{"compound": "BBB* -> B2* + B* on IrSi(011) with Si termination, in the b < a < c setting", "method": "harmonic transition-state theory on r2SCAN+rVV10//rev-vdW-DF2", "remark": "the same calculation in rev-vdW-DF2 missed its lab check on barriers; the saddle has no imaginary mode on a rigid slab", "base-10 logarithm of the forward reaction rate constant in s⁻¹ at 200 °C": 6.2, "base-10 logarithm of the forward reaction rate constant in s⁻¹ at 300 °C": 7.4, "base-10 logarithm of the forward reaction rate constant in s⁻¹ at 400 °C": 8.2, "common logarithm of the rate constant of the back reaction in s⁻¹ per site, at 300 °C and unit coverages": 10.9}
{"compound": "surface reaction TiH(NH2)_ads → Ti(NH2)_ads + H_ads on TiN(100), N/Ti termination", "method": "harmonic transition-state theory on RPBE//rev-vdW-DF2", "base-10 logarithm of the forward reaction rate constant in s⁻¹ at 200 °C": -4.7, "base-10 logarithm of the forward reaction rate constant in s⁻¹ at 300 °C": -1.6, "base-10 logarithm of the forward reaction rate constant in s⁻¹ at 400 °C": 0.7, "common logarithm of the rate constant of the back reaction in s⁻¹ per site, at 300 °C and unit coverages": 9.5}
{"compound": "bond scission step MoNF* → MoF* + N* on the Mo/N-terminated (001) facet of β-Mo2N", "method": "harmonic transition-state theory on RPBE//rev-vdW-DF2", "remark": "the surface itself rearranges", "base-10 logarithm of the forward reaction rate constant in s⁻¹ at 200 °C": 4.0, "base-10 logarithm of the forward reaction rate constant in s⁻¹ at 300 °C": 5.6, "base-10 logarithm of the forward reaction rate constant in s⁻¹ at 400 °C": 6.7, "common logarithm of the rate constant of the back reaction in s⁻¹ per site, at 300 °C and unit coverages": 7.7}
{"compound": "reaction AlH3Cl* + Cu* → AlH2Cl* + CuH* on Cu(111)", "method": "harmonic transition-state theory on r2SCAN+rVV10//rev-vdW-DF2", "remark": "the same calculation in rev-vdW-DF2 missed its lab check on barriers; the saddle is only one stage's, and another may be higher; DFT didn't follow the whole path", "log10 of the forward rate constant in s⁻¹ at 200 °C, per site at unit coverages": 12.0, "log10 of the forward rate constant in s⁻¹ at 300 °C, per site at unit coverages": 12.2, "log10 of the forward rate constant in s⁻¹ at 400 °C, per site at unit coverages": 12.4, "common logarithm of the rate constant of the back reaction in s⁻¹ per site, at 300 °C and unit coverages": 12.5}
{"compound": "the reaction AlH(CH3)2Br* + TiBr3* → Al(CH3)2Br* + TiHBr3* on Al-terminated γ-TiAl(110)", "method": "harmonic transition-state theory on r2SCAN+rVV10//rev-vdW-DF2", "remark": "the same calculation in rev-vdW-DF2 missed its lab check on barriers; a bond is so stretched that an adsorbate may be little more than its pieces; the energy of spin polarization is rev-vdW-DF2's; close to its periodic image, so may depend on the cell's size; the barrier may be far too high, as the path may not begin at the reactant's lowest pose; only an estimate, as no saddle converged; the slab's lower magnetic state isn't used", "log10 of the forward rate constant in s⁻¹ at 200 °C, per site at unit coverages": 7.3, "log10 of the forward rate constant in s⁻¹ at 300 °C, per site at unit coverages": 8.2, "log10 of the forward rate constant in s⁻¹ at 400 °C, per site at unit coverages": 8.8}
{"compound": "reaction Ru(CH3)* + O* → Ru(CH2)* + OH* on the Ru(0001) surface", "method": "harmonic transition-state theory on rev-vdW-DF2", "remark": "this method missed its lab check on barriers", "log10 of the forward rate constant in s⁻¹ at 200 °C, per site at unit coverages": -2.3, "log10 of the forward rate constant in s⁻¹ at 300 °C, per site at unit coverages": 0.1, "log10 of the forward rate constant in s⁻¹ at 400 °C, per site at unit coverages": 1.8, "common logarithm of the rate constant of the back reaction in s⁻¹ per site, at 300 °C and unit coverages": 6.8}
{"compound": "scission of surface-bound Al(CH2CHCH2)(C2H5)2 into surface-bound Al(C2H5)2 and CH2CHCH2 on the Al/Ni termination of NiAl(110)", "method": "harmonic transition-state theory on rev-vdW-DF2", "remark": "this method missed its lab check on barriers", "base-10 logarithm of the forward reaction rate constant in s⁻¹ at 200 °C": 11.3, "base-10 logarithm of the forward reaction rate constant in s⁻¹ at 300 °C": 11.6, "base-10 logarithm of the forward reaction rate constant in s⁻¹ at 400 °C": 11.8, "common logarithm of the rate constant of the back reaction in s⁻¹ per site, at 300 °C and unit coverages": 9.0, "log10 of the reactive sticking coefficient at 300 °C": 0.0}
{"compound": "ALD surface step CH3CH2OH* + F* → CH3CH2O* + HF* on Mo(110) with 10.7 nm⁻² of preadsorbed F", "system": "A = 1.12 nm²", "method": "harmonic transition-state theory on r2SCAN+rVV10//rev-vdW-DF2", "remark": "the same calculation in rev-vdW-DF2 missed its lab check on clean surfaces' barriers; the layer rearranges into a higher form than its reference, and a lower one may exist; the layer has a lower arrangement that the search missed", "log10 of the forward rate constant in s⁻¹ at 200 °C, per site at unit coverages": 5.4, "log10 of the forward rate constant in s⁻¹ at 300 °C, per site at unit coverages": 6.9, "log10 of the forward rate constant in s⁻¹ at 400 °C, per site at unit coverages": 8.0}
{"compound": "surface reaction CHOH_ads → HCO_ads + H_ads on CoSi2(110), Co/Si termination", "method": "harmonic transition-state theory on rev-vdW-DF2", "remark": "this method missed its lab check on barriers", "base-10 logarithm of the forward reaction rate constant in s⁻¹ at 200 °C": 8.6, "base-10 logarithm of the forward reaction rate constant in s⁻¹ at 300 °C": 9.2, "base-10 logarithm of the forward reaction rate constant in s⁻¹ at 400 °C": 9.7, "common logarithm of the rate constant of the back reaction in s⁻¹ per site, at 300 °C and unit coverages": 5.7}
{"compound": "AlH2(CH3CH(CH3)O)* → AlH2* + CH3CH(CH3)O* on the Al-terminated Al3Ti(110) surface", "method": "harmonic transition-state theory on r2SCAN+rVV10//rev-vdW-DF2", "remark": "the same calculation in rev-vdW-DF2 missed its lab check on barriers", "base-10 logarithm of the forward reaction rate constant in s⁻¹ at 200 °C": 7.3, "base-10 logarithm of the forward reaction rate constant in s⁻¹ at 300 °C": 8.3, "base-10 logarithm of the forward reaction rate constant in s⁻¹ at 400 °C": 8.9, "common logarithm of the rate constant of the back reaction in s⁻¹ per site, at 300 °C and unit coverages": 11.6, "log10 of the reactive sticking coefficient at 300 °C": 0.0}
{"compound": "reaction Rh(EtCp)(cod)* + O* → Rh(cyclo[C(CHCH3)CHCHCHCH])(cod)* + OH* on Rh(111)", "system": "cod: 1,5-cyclooctadiene", "method": "harmonic transition-state theory on r2SCAN+rVV10//rev-vdW-DF2", "remark": "the same calculation in rev-vdW-DF2 missed its lab check on barriers; the barrier may be too low, as DFT didn't follow the whole path; the slab's lower magnetic state isn't used", "log10 of the forward rate constant in s⁻¹ at 200 °C, per site at unit coverages": 3.5, "log10 of the forward rate constant in s⁻¹ at 300 °C, per site at unit coverages": 5.1, "log10 of the forward rate constant in s⁻¹ at 400 °C, per site at unit coverages": 6.3, "common logarithm of the rate constant of the back reaction in s⁻¹ per site, at 300 °C and unit coverages": -10.3}
{"compound": "conversion of surface-bound N(CH3)2 and CH3OH into surface-bound HN(CH3)2 and CH3O on W(110)", "method": "harmonic transition-state theory on r2SCAN+rVV10//rev-vdW-DF2", "remark": "the same calculation in rev-vdW-DF2 missed its lab check on barriers", "log10 of the forward rate constant in s⁻¹ at 200 °C, per site at unit coverages": 7.3, "log10 of the forward rate constant in s⁻¹ at 300 °C, per site at unit coverages": 8.3, "log10 of the forward rate constant in s⁻¹ at 400 °C, per site at unit coverages": 8.9, "common logarithm of the rate constant of the back reaction in s⁻¹ per site, at 300 °C and unit coverages": 2.3}
{"compound": "Al(CH3CH(CH2)CH3)2(MeC(NMe)2)* dissociation to Al(CH3CH(CH2)CH3)(MeC(NMe)2)* + CH3CH(CH2)CH3* on Al/Co-terminated CoAl(110)", "system": "Me-amd: N,N'-dimethylacetamidinate", "method": "harmonic transition-state theory on r2SCAN+rVV10//rev-vdW-DF2", "remark": "the same calculation in rev-vdW-DF2 missed its lab check on barriers; the program warned about an electronic state; the saddle has no imaginary mode on a rigid slab; the slab's lower magnetic state isn't used", "base-10 logarithm of the forward reaction rate constant in s⁻¹ at 200 °C": 8.7, "base-10 logarithm of the forward reaction rate constant in s⁻¹ at 300 °C": 9.3, "base-10 logarithm of the forward reaction rate constant in s⁻¹ at 400 °C": 9.8}
{"compound": "reaction cyclo[CCCHCHCH]* → CHCHCHCC* on Ni-terminated δ-Ni2Si(100) (axes b < a < c)", "method": "harmonic transition-state theory on r2SCAN+rVV10//rev-vdW-DF2", "remark": "the same calculation in rev-vdW-DF2 missed its lab check on barriers", "base-10 logarithm of the forward reaction rate constant in s⁻¹ at 200 °C": -0.5, "base-10 logarithm of the forward reaction rate constant in s⁻¹ at 300 °C": 1.9, "base-10 logarithm of the forward reaction rate constant in s⁻¹ at 400 °C": 3.6, "log10(k_−1/s⁻¹), reverse step, T = 300 °C": 7.3}
{"compound": "SiHF3* -> SiHF2* + F* on PtSi(011) with Si termination, in the b < a < c setting", "method": "harmonic transition-state theory on r2SCAN+rVV10//rev-vdW-DF2", "remark": "the same calculation in rev-vdW-DF2 missed its lab check on barriers", "base-10 logarithm of the forward reaction rate constant in s⁻¹ at 200 °C": 3.9, "base-10 logarithm of the forward reaction rate constant in s⁻¹ at 300 °C": 5.3, "base-10 logarithm of the forward reaction rate constant in s⁻¹ at 400 °C": 6.2, "common logarithm of the rate constant of the back reaction in s⁻¹ per site, at 300 °C and unit coverages": -4.6, "log10 of the reactive sticking coefficient at 300 °C": -7.8}
{"compound": "the reaction Ni(PF3)* → Ni* + PF3* on Si-terminated NiSi2(111)", "method": "harmonic transition-state theory on optB88-vdW//rev-vdW-DF2", "remark": "the same calculation in rev-vdW-DF2 missed its lab check on barriers", "base-10 logarithm of the forward reaction rate constant in s⁻¹ at 200 °C": 2.0, "base-10 logarithm of the forward reaction rate constant in s⁻¹ at 300 °C": 4.1, "base-10 logarithm of the forward reaction rate constant in s⁻¹ at 400 °C": 5.5, "common logarithm of the rate constant of the back reaction in s⁻¹ per site, at 300 °C and unit coverages": 11.7}
{"compound": "the reaction Hf(NH2)Cl3* → Hf(HCl)(NH)Cl2* on Hf/N-terminated HfN(100)", "method": "harmonic transition-state theory on optB88-vdW//rev-vdW-DF2", "remark": "the same calculation in rev-vdW-DF2 missed its lab check on barriers; the program warned about an electronic state", "base-10 logarithm of the forward reaction rate constant in s⁻¹ at 200 °C": -16.4, "base-10 logarithm of the forward reaction rate constant in s⁻¹ at 300 °C": -10.9, "base-10 logarithm of the forward reaction rate constant in s⁻¹ at 400 °C": -7.1, "log10(k_−1/s⁻¹), reverse step, T = 300 °C": 12.0}
{"compound": "SiH3SiH2* dissociation to SiH3* and SiH2* on the silicon-terminated (021) surface of C49-phase TiSi2 (a < c < b setting)", "method": "harmonic transition-state theory on optB88-vdW//rev-vdW-DF2", "remark": "the same calculation in rev-vdW-DF2 missed its lab check on barriers", "base-10 logarithm of the forward reaction rate constant in s⁻¹ at 200 °C": 7.0, "base-10 logarithm of the forward reaction rate constant in s⁻¹ at 300 °C": 8.1, "base-10 logarithm of the forward reaction rate constant in s⁻¹ at 400 °C": 8.8, "common logarithm of the rate constant of the back reaction in s⁻¹ per site, at 300 °C and unit coverages": 4.0}
{"compound": "Cp(ads) → cyclo[CCHCHCHCH](ads) + H(ads) on CoSi(100) (Co/Si termination)", "method": "harmonic transition-state theory on rev-vdW-DF2", "remark": "this method missed its lab check on barriers; the barrier may be too low, as DFT didn't follow the whole path", "base-10 logarithm of the forward reaction rate constant in s⁻¹ at 200 °C": 2.5, "base-10 logarithm of the forward reaction rate constant in s⁻¹ at 300 °C": 4.3, "base-10 logarithm of the forward reaction rate constant in s⁻¹ at 400 °C": 5.6, "common logarithm of the rate constant of the back reaction in s⁻¹ per site, at 300 °C and unit coverages": 7.0}
{"compound": "the reaction CH3CHCH* → CH3CCH* + H* on Al-terminated RuAl(100)", "method": "harmonic transition-state theory on r2SCAN+rVV10//rev-vdW-DF2", "remark": "the same calculation in rev-vdW-DF2 missed its lab check on barriers", "base-10 logarithm of the forward reaction rate constant in s⁻¹ at 200 °C": 1.3, "base-10 logarithm of the forward reaction rate constant in s⁻¹ at 300 °C": 3.1, "base-10 logarithm of the forward reaction rate constant in s⁻¹ at 400 °C": 4.3}
{"compound": "surface step HI* + O* → OH* + I* over Si-terminated WSi2(112) (tetragonal phase)", "method": "harmonic transition-state theory on rev-vdW-DF2", "remark": "this method missed its lab check on barriers; the surface itself rearranges", "log10 of the forward rate constant in s⁻¹ at 200 °C, per site at unit coverages": 12.3, "log10 of the forward rate constant in s⁻¹ at 300 °C, per site at unit coverages": 12.3, "log10 of the forward rate constant in s⁻¹ at 400 °C, per site at unit coverages": 12.2, "common logarithm of the rate constant of the back reaction in s⁻¹ per site, at 300 °C and unit coverages": -1.7}
{"compound": "conversion of adsorbed Rh(CH2CHCH2)2 and adsorbed hydrogen into adsorbed Rh(CH2CHCH2) and adsorbed CH3CHCH2 on Al/Rh-terminated RhAl(110)", "method": "harmonic transition-state theory on optB88-vdW//rev-vdW-DF2", "remark": "the same calculation in rev-vdW-DF2 missed its lab check on barriers", "log10 of the forward rate constant in s⁻¹ at 200 °C, per site at unit coverages": 5.2, "log10 of the forward rate constant in s⁻¹ at 300 °C, per site at unit coverages": 6.7, "log10 of the forward rate constant in s⁻¹ at 400 °C, per site at unit coverages": 7.8, "common logarithm of the rate constant of the back reaction in s⁻¹ per site, at 300 °C and unit coverages": 6.9}
{"compound": "reaction Ta((CH3)3CN)(N(CH3)2)2(NH)* → Ta((CH3)3CN)(N(CH3)2)2* + NH* on N-terminated ε-TaN(10-11)", "method": "harmonic transition-state theory on rev-vdW-DF2", "remark": "this method missed its lab check on barriers", "base-10 logarithm of the forward reaction rate constant in s⁻¹ at 200 °C": 5.2, "base-10 logarithm of the forward reaction rate constant in s⁻¹ at 300 °C": 6.3, "base-10 logarithm of the forward reaction rate constant in s⁻¹ at 400 °C": 7.2, "common logarithm of the rate constant of the back reaction in s⁻¹ per site, at 300 °C and unit coverages": -3.4}
{"compound": "reaction Al(N(CH3)2)(EtCp)* → Al(N(CH3)2)* + (EtCp)* on Al/Ir-terminated IrAl(110)", "method": "harmonic transition-state theory on optB88-vdW//rev-vdW-DF2", "remark": "the same calculation in rev-vdW-DF2 missed its lab check on barriers", "base-10 logarithm of the forward reaction rate constant in s⁻¹ at 200 °C": 9.7, "base-10 logarithm of the forward reaction rate constant in s⁻¹ at 300 °C": 10.4, "base-10 logarithm of the forward reaction rate constant in s⁻¹ at 400 °C": 10.8, "common logarithm of the rate constant of the back reaction in s⁻¹ per site, at 300 °C and unit coverages": 8.1}